Simulation summary

When pseudomorphic 2 ML Ni/Cu(111) is calculated with RPBE (remark: the added element's arrangement is assumed), the work function is 4.74 eV.